Simulation summary

substitutional Cu on an Ga site near the amorphous Al2O3/amorphous InGa3Zn2O8 interface, 0.4 Å from interface 1 in a-InGa3Zn2O8, coordinated by 4 O by DFT-HSE06 (remark: one site in one model; a metastable level; includes rebonding) -> vertical charge transition level above the VBM of amorphous InGa3Zn2O8 (charge 0 → -1) 2.62 eV, ionic relaxation energy in charge state -1 after a vertical transition from charge state 0 1.33 eV, vertical charge transition level above the VBM of amorphous InGa3Zn2O8 (charge -1 → 0) 0.33 eV, ionic relaxation energy in charge state 0 after a vertical transition from charge state -1 0.96 eV, configuration coordinate displacement ΔQ for the 0/-1 transition 4.2 amu^½ Å
N on O's site near the interface of amorphous HfO2 on amorphous InGa3Zn2O8, 1.9 Å into the amorphous HfO2 from interface 1, at a site bonded to 3 Hf + 1 Zn by DFT-HSE06 (remark: one site in one model; includes a wider rearrangement of the stack; not converged with the cell's size; this method missed its lab check) -> vertical charge transition level above the VBM of amorphous InGa3Zn2O8 (charge +5 → +4) 3.53 eV, ionic relaxation energy in charge state +4 after a vertical transition from charge state +5 1.58 eV, vertical charge transition level above the VBM of amorphous InGa3Zn2O8 (charge +4 → +5) 0.66 eV, ionic relaxation energy in charge state +5 after a vertical transition from charge state +4 1.30 eV, configuration coordinate displacement ΔQ for the +5/+4 transition 4.9 amu^½ Å